{"formula": "tetragonal CsAg2Te2", "sg": "I4/mmm, #139", "xc": "r2SCAN+rVV10", "compression modulus [GPa]": 28}
{"formula": "orthorhombic NiCoSiO4", "sg": "Imma, #74", "xc": "r2SCAN+U", "compression modulus [GPa]": 218}
{"formula": "tetragonal Eu4Bi2O", "sg": "I4/mmm, #139", "xc": "DFT-r2SCAN", "compression modulus [GPa]": 45}
{"formula": "ZrCo2NiB2", "sg": "Cmmm", "xc": "DFT-r2SCAN", "compression modulus [GPa]": 255}